DFT results

a-SiCN:H (39 at.% H, Si36N22C28H54), one CO molecule | r2SCAN+rVV10 (remark: not checked against measurements; the glass is a bond-switching model; for the intact gas, which may also react with the glass; in some cells the gas only turns or shifts at the saddle) | 5-cell median of the bottleneck energy on the easiest permeation path through the glass, relative to the permeant in vacuum 0.37 eV | activation energy for permeation with ZPE correction (peak of the most favourable route through the glass, measured from the free gas, median across 5 cells) 0.41 eV | median diffusion barrier over 5 cells (highest point on the lowest-barrier path through the glass, relative to the lowest-energy site) 0.56 eV | median ZPE-corrected diffusion barrier over 5 cells, from the most stable site to the highest point of the easiest path through the amorphous network 0.56 eV
HfO2 in the amorphous state, one Kr atom, passing through the bottleneck of one cell (ring of 6 Hf and 6 O), centred 0.51 Å from the nearest atom of the undeformed glass, tightest contact Kr to Hf at 2.55 Å | r2SCAN on r2SCAN+rVV10 geometries (remark: not checked against measurements; a learned potential made the glass; bonds of the glass change; one of the path's saddles is unconfirmed, so the barrier may be too low; a lower path may be missing) | permeation barrier (highest point on the lowest-barrier path through the glass, relative to the free gas) 6.86 eV | diffusion barrier (highest point on the lowest-barrier path through the glass, relative to the lowest-energy site) 3.88 eV
densified amorphous SiO2, one HCl molecule, at one cell's bottleneck, in a ring of 7 Si and 7 O atoms, centred 1.89 Å from the nearest atom of the undisturbed glass, closest contact H to O 1.53 Å | r2SCAN+rVV10 (remark: not checked against measurements; the glass is a bond-switching model; for the intact gas, which may also react with the glass) | permeation barrier (highest point on the lowest-barrier path through the glass, relative to the free gas) 2.51 eV | diffusion barrier (highest point on the lowest-barrier path through the glass, relative to the lowest-energy site) 2.59 eV | zero-point energy correction to the permeation barrier 0.08 eV
porous organosilicate glass (SiCOH) with two methyl groups to three Si (modelled as Si27C18O45H54), one He atom, at one cell's bottleneck, centred 2.55 Å from the nearest atom of the undisturbed glass, closest contact He to H 2.63 Å | rev-vdW-DF2 on r2SCAN+rVV10 geometries (remark: not checked against measurements; the glass is a bond-switching model) | permeation barrier (highest point on the lowest-barrier path through the glass, relative to the free gas) -0.02 eV | diffusion barrier (highest point on the lowest-barrier path through the glass, relative to the lowest-energy site) 0.02 eV
organosilicate glass (SiCOH) with one methyl group to three Si (modelled as Si30C10O55H30), one Xe atom, at one cell's bottleneck, centred 2.05 Å from the nearest atom of the undisturbed glass, closest contact Xe to H 2.82 Å | PBE0-D3(BJ) on r2SCAN+rVV10 geometries (remark: not checked against measurements; the glass is a bond-switching model) | permeation barrier (highest point on the lowest-barrier path through the glass, relative to the free gas) 0.74 eV | diffusion barrier (highest point on the lowest-barrier path through the glass, relative to the lowest-energy site) 1.02 eV
B/P co-doped amorphous silica (3 B and 2 P per 14 Si, Si28B6P4O75 supercell), one Ne atom, at one cell's bottleneck, in a ring of 5 Si, 1 B, 1 P and 7 O atoms, centred 2.25 Å from the nearest atom of the undisturbed glass, closest contact Ne to B 2.47 Å | rev-vdW-DF2 on r2SCAN+rVV10 geometries (remark: not checked against measurements; the glass is a bond-switching model) | permeation barrier (highest point on the lowest-barrier path through the glass, relative to the free gas) 0.32 eV | diffusion barrier (highest point on the lowest-barrier path through the glass, relative to the lowest-energy site) 0.42 eV
Nb2O5 in the amorphous state, one H2 molecule, at the bottleneck of one simulation cell, within a ring of 5 Nb and 5 O, centered 1.75 Å from the nearest atom of the unperturbed glass, shortest contact H···O 2.12 Å | r2SCAN+rVV10 (remark: not checked against measurements; a learned potential made the glass) | permeation barrier (highest point on the lowest-barrier path through the glass, relative to the free gas) 0.99 eV | diffusion barrier (highest point on the lowest-barrier path through the glass, relative to the lowest-energy site) 1.14 eV | zero-point energy correction to the permeation barrier 0.15 eV
amorphous ZrO2, one N2 molecule, at one cell's bottleneck, in a ring of 5 Zr and 5 O atoms, centred 1.2 Å from the nearest atom of the undisturbed glass, closest contact N to O 2.25 Å | r2SCAN+rVV10 (remark: not checked against measurements; a learned potential made the glass; bonds of the glass change; for the intact gas, which may also react with the glass; a lower path may be missing) | permeation barrier (highest point on the lowest-barrier path through the glass, relative to the free gas) 4.68 eV | diffusion barrier (highest point on the lowest-barrier path through the glass, relative to the lowest-energy site) 3.61 eV | zero-point energy correction to the permeation barrier 0.07 eV
Si28B24N54C8H10 model of amorphous SiBCN with 8 at.% hydrogen, one NH3 molecule, bottleneck geometry for a single cell: centre to nearest atom of the empty glass 1.47 Å, shortest guest–glass separation H···N 1.93 Å | rev-vdW-DF2 on r2SCAN+rVV10 geometries (remark: not checked against measurements; the glass is a bond-switching model; for the intact gas, which may also react with the glass; the gas only turns or shifts at the saddle; counted from a lower form of the glass; a lower path may be missing) | permeation barrier (highest point on the lowest-barrier path through the glass, relative to the free gas) 2.36 eV | diffusion barrier (highest point on the lowest-barrier path through the glass, relative to the lowest-energy site) 3.50 eV
a-SiC:H (42 at.% H, Si40C44H60), one HCl molecule | r2SCAN+rVV10 (remark: not checked against measurements; the glass is a bond-switching model; for the intact gas, which may also react with the glass; in some cells a lower path may be missing, or the gas reacts beyond the saddle) | 5-cell median of the bottleneck energy on the easiest permeation path through the glass, relative to the permeant in vacuum 2.15 eV | activation energy for permeation with ZPE correction (peak of the most favourable route through the glass, measured from the free gas, median across 5 cells) 2.22 eV | median diffusion barrier over 5 cells (highest point on the lowest-barrier path through the glass, relative to the lowest-energy site) 2.17 eV | median ZPE-corrected diffusion barrier over 5 cells, from the most stable site to the highest point of the easiest path through the amorphous network 2.16 eV
Si2N2O in the amorphous state, one H2O molecule | rev-vdW-DF2 on r2SCAN+rVV10 geometries (remark: not checked against measurements; a learned potential made the glass; for the intact gas, which may also react with the glass; in some cells the gas reacts beyond the saddle) | 5-cell median of the bottleneck energy on the easiest permeation path through the glass, relative to the permeant in vacuum 2.70 eV | median diffusion barrier over 5 cells (highest point on the lowest-barrier path through the glass, relative to the lowest-energy site) 3.30 eV
FSG dielectric (SiOF) with [F] = 7 at.% (Si36F8O68), one NH3 molecule, bottleneck geometry for a single cell: centre to nearest atom of the empty glass 2.37 Å, shortest guest–glass separation H···F 1.89 Å | rev-vdW-DF2 on r2SCAN+rVV10 geometries (remark: not checked against measurements; the glass is a bond-switching model) | permeation barrier (highest point on the lowest-barrier path through the glass, relative to the free gas) 0.09 eV | diffusion barrier (highest point on the lowest-barrier path through the glass, relative to the lowest-energy site) 0.69 eV
amorphous SiOCN with 11% H (modelled as Si40O40N18C10H14), one He atom, at one cell's bottleneck, in a ring of 8 Si, 1 C, 2 N and 5 O atoms, centred 2.13 Å from the nearest atom of the undisturbed glass, closest contact He to H 2.19 Å | rev-vdW-DF2 on r2SCAN+rVV10 geometries (remark: not checked against measurements; the glass is a bond-switching model) | permeation barrier (highest point on the lowest-barrier path through the glass, relative to the free gas) 0.05 eV | diffusion barrier (highest point on the lowest-barrier path through the glass, relative to the lowest-energy site) 0.12 eV
Al3O3N in the amorphous state, one He atom, bottleneck of one cell, ring = 5 Al + 1 N + 4 O, d(bottleneck center–nearest atom) = 1.67 Å in the unperturbed host, guest–host d_min = 2.00 Å for He···O | r2SCAN+rVV10 (remark: not checked against measurements; a learned potential made the glass) | permeation barrier (highest point on the lowest-barrier path through the glass, relative to the free gas) 1.73 eV | diffusion barrier (highest point on the lowest-barrier path through the glass, relative to the lowest-energy site) 1.64 eV | zero-point energy correction to the permeation barrier 0.09 eV
bridged organosilica glass (SiCOH) with 25% CH2 and 75% O bridges (simulated as Si32C16O48H32), one N2 molecule, one cell's bottleneck, ring composition 9 Si, 3 C, 6 O, center 0.67 Å from the nearest unperturbed host atom, shortest guest–host distance 2.25 Å (N–H) | PBE0-D3(BJ) on r2SCAN+rVV10 geometries (remark: not checked against measurements; the glass is a bond-switching model) | permeation barrier (highest point on the lowest-barrier path through the glass, relative to the free gas) 1.13 eV | diffusion barrier (highest point on the lowest-barrier path through the glass, relative to the lowest-energy site) 1.41 eV
Al2O3 in the amorphous state, one N2 molecule | rev-vdW-DF2 on r2SCAN+rVV10 geometries (remark: not checked against measurements; a learned potential made the glass; for the intact gas, which may also react with the glass; in some cells a lower path may be missing, or the gas is partly an ion, which semilocal DFT favours, or one of the path's saddles is unconfirmed, so the barrier may be too low, or the gas only turns or shifts at the saddle) | 5-cell median of the bottleneck energy on the easiest permeation path through the glass, relative to the permeant in vacuum 5.21 eV | median diffusion barrier over 5 cells (highest point on the lowest-barrier path through the glass, relative to the lowest-energy site) 4.20 eV